{"formula": "WAl6Ge", "sg": "Pm-3", "xc": "DFT (r2SCAN)", "net magnetization [μB/atom]": 0.00}
{"formula": "PdSrBa₂", "sg": "No. 71", "xc": "DFT (r2SCAN)", "net magnetization [μB/atom]": 0.00}
{"formula": "NaNi4H8", "sg": "I-4m2", "xc": "DFT (r2SCAN)", "net magnetization [μB/atom]": 0.00}
{"formula": "orthorhombic NiTiSi", "sg": "No. 62", "xc": "DFT (r2SCAN)", "net magnetization [μB/atom]": 0.00}